DFT results

| crystal | space group | system | functional | direction-averaged surface stress (tensile positive) [N/m] |
|---|---|---|---|---|
| orthorhombic Pt-Au-Zn compound Pt₂AuZn₄(010) slab | Cmmm | outermost layer a half-occupied layer of AuZn₂, subsurface Pt | r²SCAN | 2.6 |
| hexagonal molybdenum dinitride(0001) slab | P-6m2 | outermost layer N, subsurface Mo | r²SCAN | -4.2 |
| Sr13Rh2 | P-1 | (10-3) surface, ending in Sr over Sr11Rh2 | r²SCAN | 0.3 |
| tetragonal SrPd₂As₂ (strontium palladium arsenide) | I4/mmm | (103) slab, outermost layer Pd, subsurface As | r²SCAN | 0.7 |
| monoclinic BaV(PO₄)₂(100) slab | C2/m | outermost layer O, subsurface O | r2SCAN+U | 1.9 |
| Hf3NiSb7 | Pnma | (100) surface, ending in Sb over Sb and Ni | r²SCAN | 2.5 |
| hexagonal Ni₂In(11-20) slab | - | outermost layer Ni₂In, subsurface Ni₂In | r²SCAN | 4.7 |
| antiferroelectric potassium cyanide(101) slab | - | outermost layer CN, subsurface K | r²SCAN | 0.0 |
| monoclinic Ti-W compound Ti₃W(001) slab | P2₁/m | outermost layer Ti, subsurface Ti and TiW | r²SCAN | 2.6 |
| tetragonal Zr₅BN₄(100) slab | I4/m | outermost layer a half-occupied layer of ZrB, subsurface ZrN | r²SCAN | 1.7 |
| CrAl2 | Pnma | (210) surface, ending in CrAl2 over CrAl2 | r²SCAN | 1.5 |
| orthorhombic CuPSe(011) slab | Pnma | outermost layer CuP, subsurface Se | r²SCAN | 0.8 |
| orthorhombic La-Au-Zn compound La₃Au₄Zn₄(001) slab | Immm | outermost layer Au, subsurface 2 Zn | r²SCAN | 0.2 |
| Co3Si | P63/mmc | (0001) surface, ending in Co3Si over Co3Si | r²SCAN | 2.5 |
| rhombohedral Zr₂CO(10-11) slab | R-3m | outermost layer a half-occupied layer of O, subsurface Zr | r²SCAN | 0.7 |
| C40 VSi2 | P6422 | (0001) surface, ending in VSi2 over VSi2 | r²SCAN | 3.4 |
| trigonal Ti₄Al₂CN(10-10) slab | P-3m1 | outermost layer Al (out of Ti₂Al), subsurface 2 Ti (out of Ti₂Al) and CN | r²SCAN | 1.4 |
| cubic ordered W₀.₅Mo₀.₅(110) slab | Fd-3m | outermost layer WMo, subsurface WMo | r²SCAN | 3.9 |
| tetragonal In₂IrO₆ (indium iridium oxide) | P4₂/mnm | (110) slab, outermost layer O, subsurface 2 O | r²SCAN | 2.0 |
| orthorhombic TaSbO₄(010) slab | Pnna | outermost layer a half-occupied layer of Sb, subsurface O | r²SCAN | -1.0 |
| tetragonal YRh₂B₂C(101) slab | I4/mmm | outermost layer a half-occupied layer of Y, subsurface Rh | r²SCAN | 1.8 |
| trigonal ZnPtSbO₆(10-12) slab | P-31c | outermost layer 2 O, subsurface 2 O and PtSb | r²SCAN | 1.7 |
| hexagonal Zr-Au-Zn compound ZrAuZn₄(10-12) slab | P6/mmm | outermost layer 2 Zn, subsurface ZrAu | r²SCAN | 1.9 |
| Heusler Cu₂HfAl(110) slab | Fm-3m | outermost layer Cu₂HfAl, subsurface Cu₂HfAl | r²SCAN | 2.5 |